La2O3 (P-3m1) (A-type, tensile loading along [2-1-10], other stresses relaxed) was studied in r2SCAN meta-GGA (remark: past the first instability in r2SCAN), where its lateral strain normal to both the tensile axis and [01-10] at 7.5% elongation equals -1.3 %, its lateral strain normal to both the tensile axis and [01-10] at 10% elongation equals -1.7 %, its lateral strain normal to both the tensile axis and [01-10] at 12.5% elongation equals -2.0 %, its lateral strain normal to both the tensile axis and [01-10] at 15% elongation equals -2.4 %, its lateral strain normal to both the tensile axis and [01-10] at 17.5% elongation equals -2.8 % and its lateral strain normal to both the tensile axis and [01-10] at 20% elongation equals -3.3 %.
The reaction O-BCl2* + H2O → O-BCl(OH)* + HCl (co-reactant's ligand exchange; following O-H* + BCl3 → O-BCl2* + HCl; the grafted B is bonded to one O of the surface) on hydroxylated α-Al2O3(0001), with 15.3 bridging OH per nm² (1.37 nm² cell) was studied in RPBE//r2SCAN+rVV10 (remark: r2SCAN+rVV10 missed its lab check on barriers; a lower path may exist), where its transition-state energy above the adsorbed reactants equals 0.64 eV, its ΔETS (vs. separated reactants) equals 0.38 eV, its ΔE‡_rev (adsorbed products → TS) equals 0.96 eV and its effective barrier with desorption included (largest climb from any state to a later one along the reaction path) equals 0.64 eV.
the gas-phase dissociation PdCl2(cod) → PdCl2 + cod (cod: 1,5-cyclooctadiene) was studied in r2SCAN-D4//ωB97X-D3(BJ) (remark: not checked against measurements), where its bond dissociation energy D_0 equals 2.91 eV.
A La_Cu center in CuAl2 (I4/mcm) was studied in r2SCAN meta-GGA, where its atomic magnetic moment of lanthanum equals 0 μB, its V_rel equals 37.1 Å³, its shortest lanthanum-copper distance equals 2.66 Å and its shortest lanthanum-aluminum distance equals 2.82 Å.
Within PBE0-D3(BJ) on r2SCAN+rVV10 geometries, the reaction Ta-N + HBr → Ta-Br + H-N of one molecule with one Ta-N bond in amorphous phase of Ta3N5 (one bond chosen for a low-lying TS, d(Ta–N) = 2.06 Å, ∠Ta–N–Ta = 103° and 119° from this bond, 6 N on the attacked Ta, 3 Ta on the leaving N) (remark: the same calculation in r2SCAN+rVV10 missed its lab check on reaction energies; a learned potential made the glass; other bonds change too; the search is unsure in glasses with a metal; the molecule falls apart with no barrier; the attacked bond doesn't fully break) is found to have a net reaction energy E_rxn (reference: molecule in vacuum and empty glass matrix, negative values favorable) of -0.55 eV.
β-Si3N4(0001) bearing 6.0 OH and 6.0 NH per nm², following the adsorption of 1.3 HCl per nm² (periodic surface cell, 1.50 nm² in area) was studied in HSE06//r2SCAN+rVV10 (remark: a rebuilt layer, which a real surface needn't reach; the starting surface has a lower form), where its modification-induced vacuum level shift, measured against the potential deep inside the slab equals 0.03 eV.
Within HSE06 ΔSCF on r2SCAN+rVV10 geometries, an F atom (in F4Mo; bonded to Mo; F-Mo 1.86 Å) of reacted MoF6 (split into F4Mo (on Hf and O) and 2 × F (on Hf)) on bare m-HfO2(001) surface (coverage 0.95 × 10¹⁴ cm⁻²) (remark: not checked against measurements; the surface is metastable, as it has a lower form; other products may be lower) is found to have a F 1s binding energy shift relative to F bonded to Mo in gas-phase MoF6 of -2.44 eV.
Within optB88-vdW//rev-vdW-DF2, HCOOH* → CHOH* + O* on Ru(10-15) precovered with 2.2 tmm nm⁻² (1.35 nm² cell, tmm: trimethylenemethane) (remark: the same calculation in rev-vdW-DF2 missed its lab check on clean surfaces' barriers; the layer rearranges into a lower form than its reference; an adsorbed state may be short-lived; the layer has a lower arrangement that the search missed; counts from the reactant's rearranged layer; the search may have missed a lower arrangement of the layer) is found to have an ETS − EIS, with the adsorbed reactant as initial state of 0.74 eV.
the gas-phase dissociative electron attachment e⁻ + Se(OH)(OtBu) → Se(OH)⁻ + OtBu was studied in PBE0-D3(BJ)//ωB97X-D3(BJ) (remark: not checked against measurements), where its 0 K thermochemical limit for the reaction equals 0.72 eV.
Within r2SCAN meta-GGA, RuAl (Pm-3m) (tensile loading in the [210] direction, uniaxial stress state) (remark: past the first instability in r2SCAN) is found to have a lowest phonon frequency at 17.5% tensile strain (small-supercell wavevectors, translational modes excluded, negative if imaginary) of -0.87 THz.
Within LAK on r2SCAN geometries, a Ga atom (bonded to 4 O; 3.25 Å from the defect) at interstitial H (charge -1; as a hydroxyl; nearest metals Ga at 2.3 Å, Ga at 2.4 Å, Ga at 2.4 Å, Zn at 2.7 Å and Ga at 3.1 Å) in amorphous ternary oxide containing gallium and zinc in a mole ratio of 5 to 1 (remark: such values missed their lab check; a learned potential made the glass; metals trap two of the electrons; includes a lasting rearrangement of the glass) is found to have a ⁷¹Ga QCC (C_Q) of 21.5 MHz.
t-phase HfO2 (space group P42/nmc) with 6.25 cation% Ca and 12.5 cation% Nb (relaxed lattice parameters and positions (zero stress), one Hf26Nb4Ca2O64 SQS, no configurational averaging) was studied in r2SCAN meta-GGA (remark: the same calculation in r2SCAN+rVV10 missed its lab check; the tetragonal cell is distorted, and is tetragonal only on average), where its E − E_Pca2_1 equals 33.3 meV per formula unit.
Within DFT (PBEsol), the band of the symmetric Mo-Si stretch of SiH bonded to four Mo (one mode per cell) at the reacting site before the step SiH2* → SiH* + H* (earlier: SiH4 dissociates at its bond to H, then the fragment gives H to the face) on pristine Mo(110) (computational cell 1.1 nm² in area) is found to have a bond length averaged over the stretching bonds of 2.592 Å.
The reaction Si-O-H* + SiMe3(NMe2) → Si-O-SiMe3* + HNMe2 (next cycle's ligand exchange; following O-H* + SiCl4 → O-SiCl3* + HCl and then O-SiCl3* + H2O → O-SiCl2(OH)* + HCl and then O-SiCl2(OH)* + H2O → O-SiCl(OH)2* + HCl and then O-SiCl(OH)2* + H2O → O-Si(OH)3* + HCl; the grafted Si is bonded to one O of the surface) on α-cristobalite SiO2(101) slab with 4.9 single Si–OH groups per square nanometer of surface (simulation box cross-sectional area: 1.63 nm2) was studied in RPBE//r2SCAN+rVV10 (remark: not checked against measurements), where its reactant adsorption energy (negative if bound) equals -0.03 eV, its E(separated products) − E(separated reactants) equals -0.54 eV, its net energy change from isolated reactants to isolated products at the most favorable site examined equals -0.57 eV, its energy of reaction with all products still adsorbed, relative to the isolated reactants equals -0.36 eV and its desorption energy of the gas-phase product equals -0.18 eV.
Within RPBE//rev-vdW-DF2, the splitting of Al(C2H5)3* into Al(C2H5)2* and C2H5* on the aluminum-terminated (110) face of Al3Ta already carrying 7.2 adsorbed chlorine atoms per square nanometer (slab area 1.4 × 10⁻¹⁴ cm² per cell) (remark: the barrier may be far too high, as the path may not begin at the reactant's lowest pose; the surface itself rearranges; counts from the reactant's rearranged layer; the top may be too high, as its layer is in a higher form than the reactant's; may include a further rebuilding of the surface; it binds differently on the clean surface; the clean surface's value is doubtful) is found to have a change in transition-state energy from the clean surface, with both energies relative to the gas of 0.87 eV.
Within r2SCAN+rVV10, a slab model of the monoclinic HfO2 (-111) surface (P21/c, free-standing, 6 cation layers) (adsorbate-free, 1 Be substituted for Hf and 1 O removed per 44 Å² cell, Be one cation layer below the outermost) (remark: this method missed its lab check; includes a move of the O vacancy to the surface) is found to have a segregation energy of Be from the film's middle, negative if favorable of -0.681 eV per Be.
Within LC-ωPBE-D3(BJ)/SMD//B3LYP-D4, the aqueous cleavage of the Si-O bond of Si(OSiH3)(OH)2-OSiH3 (a cluster model of SiO2) by acid hydrolysis with H3O⁺ (1 further explicit water, etchant at 1 mol/L, associative path) (remark: this method missed its lab check; in ωB97M-V/SMD it lies below a neighboring minimum, so is no barrier from that side; with so few waters the separated reactants lie too high, so the etchant seems too reactive) is found to have a Gibbs free energy difference ΔG at 25 °C of transition state 1 (Si-O formation accompanied by H transfer) with respect to the sum of the isolated reactants of 76.9 kJ mol⁻¹.
Within r2SCAN on HSE06 geometries, the Ti_Hf–Al_Si pair in HfSiO4 (I41/amd) (charge +1, spin 1, about C1 symmetry, nucleus: O with 1 Si at 1.62 Å and 2 Hf at 2.11 to 2.35 Å, 2.71 Å from the atom with the most spin) is found to have an e²qQ/h for ¹⁷O of 2.80 MHz and a spin-up minus spin-down electron count in the atom's Voronoi cell of 0.055 electrons.
the IrCl3·HN(CH3)2 adduct preceding gas-phase protolysis to Ir(N(CH3)2)Cl2 and HCl (triplet electronic state) was studied in ωB97M-V//ωB97X-D3(BJ) (remark: not checked against measurements; strong spin-orbit coupling is left out), where its enthalpy relative to the separated reactants at 298 K equals -201.5 kJ mol⁻¹.
Within ωB97M-V/SMD//B3LYP-D4, the aqueous cleavage of the Si-Si bond of SiH(SiH3)(OH)-SiH3 (a cluster model of silicon) by OH⁻ with N(CH3)4⁺ (3 further explicit waters, etchant at 1 mol/L, its parts already together, associative path) (remark: this method missed its lab check) is found to have a free energy of the pre-reaction complex with respect to the isolated reactants at 25 °C of -21.3 kJ mol⁻¹, a Gibbs free energy difference ΔG at 25 °C of transition state 1 (Si-O formation accompanied by H transfer) with respect to the sum of the isolated reactants of 31.6 kJ mol⁻¹, a relative free energy ΔG of the adduct IM1 at 25 °C (separated reactants taken as zero) of 4.8 kJ mol⁻¹, a free energy of the Si–Si cleavage transition state TS2 at 25 °C relative to the reactants at infinite separation of 6.8 kJ mol⁻¹, a relative free energy of the bond-cleaved second intermediate bearing a new group on its center (25 °C, sum of isolated reactants set to zero) of -16.1 kJ mol⁻¹ and a ΔG(TS3, H transfer) vs. separated reactants at 25 °C of -13.4 kJ mol⁻¹.
Within DD-PBE0 on HSE06 geometries, the V_O–Sr_Zr pair in baddeleyite (ZrO2) (charge -1, spin 1/2, on the O site with 3 Zr at a mean 2.09 Å, about C1 symmetry, nucleus: Zr with 6 O at 2.00 to 2.28 Å, 3.59 Å from the atom with the most spin) (remark: hardly checked against measurements for such a metal; the orbital term is left out, and may be large; the isotropic part lacks core polarization) is found to have an axial hyperfine parameter b of ⁹¹Zr (defined by A∥ = a + 2b) of -13.5 MHz.
3C-SiC (F-43m) with Zn on 6.25% of the C sites (3.0×10²¹ cm⁻³) (periodic array of neutral dopants, at the undoped r2SCAN lattice, no spin-orbit coupling) was studied in TASK on r2SCAN geometries (remark: not checked against measurements; the valence band edge is ill-defined), where its shift of the lowest majority-spin VBM-derived level upon doping equals -0.563 eV, its spectral weight of the lowest majority-spin VBM-derived level equals 64 %, its ΔE on doping, 2nd-lowest split VBM level (majority spin) equals 1.751 eV and its spectral weight of the 2nd-lowest sublevel of the split VB edge for majority spin equals 30 %.
Within HSE06 on r2SCAN geometries, an O atom (bonded to 2 Ga and 1 Zn at 1.84 to 2.04 Å) in amorphous ternary oxide containing gallium and zinc in a mole ratio of 2 to 1 (quenched, defect-free, sample ID 8) (remark: such values missed their lab check; a learned potential made the glass) is found to have a ¹⁷O quadrupolar coupling constant C_Q of 5.46 MHz.
The reaction Ti(NMe2)4 → Ti(NMe2)3* + NMe2* (dissociative adsorption) on bare Cu(110) (1.08 nm² cell) was studied in rev-vdW-DF2//r2SCAN+rVV10 (remark: r2SCAN+rVV10 missed its lab check on barriers; a structure isn't fully relaxed; crowded by its periodic images), where its transition-state energy relative to the adsorbed state equals 0.74 eV, its energy of the transition state above the separated reactants equals -0.83 eV, its reverse activation energy equals 0.60 eV and its overall energy barrier (largest rise from any state to a later one) equals 0.74 eV.
monoclinic (P21/c) Hf0.5Zr0.5O2 with La on 12.5% of the cation sites and F on 6.25% of the anion sites (stress-free, one quasi-random Hf14Zr14La4O60F4 cell) was studied in r2SCAN+rVV10, where its ρ equals 7.652 g/cc and its effective polar optical phonon frequency equals 313 1/cm.
Within dielectric-dependent r2SCAN hybrid on r2SCAN geometries, substitutional S on the Sb site at the Sb-core 30° Shockley partial in AlSb (F-43m) (Burgers vector 1/6⟨112⟩, line along ⟨110⟩, glide plane (111), core structure: glide set, with its core atoms paired along the line, one defect per 17.5 Å of line) (remark: the same calculation in r2SCAN missed its lab check in Si; includes the potential of a charged line, which depends on the cell) is found to have a segregation energy from the bulk (charge state +1) to the dislocation core (charge state -1), Fermi level at mid-gap, sign chosen so that positive means attraction of 1.66 eV.
Within PBEsol on HSE06 geometries, the F_i–Cl_C pair in 4H-SiC (4H polytype, charge -1, spin 1/2, on the hexagonal site of C, about C1 symmetry, nucleus: Si with 4 C at 1.85 to 1.88 Å, 2.65 Å from the atom with the most spin) (remark: the isotropic part lacks core polarization) is found to have a ²⁹Si a_iso of -38.6 MHz and an anisotropic part b of the silicon-29 hyperfine interaction (where A∥ = a + 2b) of -1.13 MHz.
A freestanding 1.17-nm-thick (110)-oriented thin film of Nb (Im-3m) (5-atomic-layer slab, ordered N adsorption on the top side at a coverage of 6.4 × 10¹⁴ atoms/cm²) was studied in r2SCAN meta-GGA (remark: magnetic here, unlike the bulk, perhaps spuriously; functionals differ widely on its moments), where its maximum atomic magnetic moment equals 0.40 μB, its lowest site magnetic moment (largest moment taken as positive) equals 0.00 μB and its net total of the atom-resolved magnetic moments (11-atom cell) equals 0.44 μB.
B on N's site in BN (F-43m) (charge +3, spin 1/2, about C1 symmetry, nucleus: N with 4 B at 1.48 to 1.58 Å, 2.69 Å from the atom with the most spin) was studied in HSE06 hybrid DFT (remark: this charge is never the stable one), where its a_iso(¹⁴N) equals 4.46 MHz, its axial part b of the ¹⁴N hyperfine interaction (A∥ = a_iso + 2b) equals 2.08 MHz, its ¹⁴N nuclear quadrupole coupling constant equals 0.29 MHz, its EFG asymmetry (Vxx − Vyy)/Vzz equals 0.89, its spin-up minus spin-down electron count in the atom's Voronoi cell equals 0.031 electrons and its integrated s spin density inside the atomic PAW sphere equals 0.002 electrons.
O-vacancy defect in an a-In-W-O film composition of In:W = 5:1 (atomic) (7-site average, local environment of the O site: 4 In) was studied in HSE06 hybrid DFT (remark: a learned potential made the glass; not checked against measurements; the RPA puts such levels lower in energy; single trapped electrons weren't searched, and may be lower in hybrids; leaves out sites that trap nothing; at some sites another trap is over 1 eV lower), where its E_CBM - E(0/+2) equals -0.03 eV and its thermodynamic transition level ε(+2/0) measured downwards from the CBM, after any downhill hop in each charge state equals -0.06 eV.
The F_N–Al_Ga pair in wurtzite GaN (P63mc) (charge +1, spin 1/2, about Cs symmetry, nucleus: F with 1 Al at 1.81 Å, part of the defect, 2.66 Å from the atom with the most spin) was studied in HSE06 hybrid DFT (remark: this charge is never the stable one), where its spin-up minus spin-down electron count in the atom's Voronoi cell equals 0.134 electrons, its integrated s spin density inside the atomic PAW sphere equals 0.015 electrons and its atomic p spin population ρp (PAW sphere) equals 0.033 electrons.
an As dangling bond (backed by two Ga and one In) with O in place of the As near the interface of Al2O3 on In0.5Ga0.5As(110) (1.0 Å into the In0.5Ga0.5As from interface 2, the lower (110) face of In0.5Ga0.5As against Al2O3) was studied in r2SCAN meta-GGA (remark: one site in one model; a nearby site is lower; a lower state of another sort isn't counted; includes a wider rearrangement of the stack; not checked against measurements), where its passivation reaction energy (negative if exothermic) exchanging atoms with O2 molecules and grey As (Fermi level at mid-gap of In0.5Ga0.5As) equals -2.30 eV.